Formula; System; Method; Remark; Result
a shorted capacitor of polar (Pca21) Hf0.5Zr0.5O2 (001) between Ag(110) electrodes; 8 cation planes thick, ordered alloy, fcc Ag strained to fit the film, abrupt single-domain model, polarization counted from cubic fluorite, at the interface that the polarization points away from; r2SCAN+rVV10; "not checked against measurements; the electrode is strained by up to 6.8%; an electrode reconstructed; the film reconstructed here"; "d(outermost film cations–first electrode plane) 3.17 Å; buckling Δz of the first electrode plane 0.57 Å; σ_Bader (electrode half next to the interface) 1.83 e/nm²; mean O Bader charge (outermost O sites of the film) -1.26 e; maximum height of the film's O atoms above its outermost cation plane 1.26 Å"
a shorted capacitor of polar (Pca21) Hf0.5Zr0.5O2 (001) between Ti-ended TiN(111) electrodes; 8 cation planes thick, ordered alloy, rock-salt TiN strained to fit the film, abrupt single-domain model, polarization counted from cubic fluorite, with 1/2 O removed and 1/2 F added for each outermost cation at its top interface, polarized away from the top interface, at the interface that the polarization points away from; r2SCAN+rVV10; "not checked against measurements; the film became distorted at an interface"; "d(outermost film cations–first electrode plane) 2.85 Å; buckling Δz of the first electrode plane 0.20 Å; σ_Bader (electrode half next to the interface) 4.47 e/nm²; mean F Bader charge (outermost F sites of the film) -0.83 e; mean O Bader charge (outermost O sites of the film) -1.42 e; maximum height of the film's F atoms above its outermost cation plane 1.56 Å"
wurtzite Al0.86B0.14N(0001) thin-film capacitor with its top and bottom Rh(111) electrodes shorted together; 8 cation planes, ordered zigzag-chain alloy, strained fcc Rh (film lattice), sharp single-domain model, interface the polarization arrow points at; r2SCAN+rVV10; not checked against measurements; "d(outermost film cations–first electrode plane) 2.36 Å; buckling Δz of the first electrode plane 0.24 Å; σ_Bader (electrode half next to the interface) -6.10 e/nm²; mean N Bader charge (outermost N sites of the film) -2.32 e; maximum height of the film's N atoms above its outermost cation plane -0.08 Å"
FE Hf0.5Zr0.5O2(111) (Pca2_1) between (111)-oriented platinum plates with no voltage across them; 6 cation planes thick, ordered alloy, fcc Pt strained to fit the film, abrupt single-domain model, polarization counted from cubic fluorite, with 1 O removed for each outermost cation at its top interface, polarized away from the top interface, at the interface that the polarization points toward; r2SCAN+rVV10; not checked against measurements; "d(outermost film cations–first electrode plane) 2.75 Å; buckling Δz of the first electrode plane 0.36 Å; σ_Bader (electrode half next to the interface) -1.93 e/nm²; mean O Bader charge (outermost O sites of the film) -1.24 e; maximum height of the film's O atoms above its outermost cation plane 0.81 Å"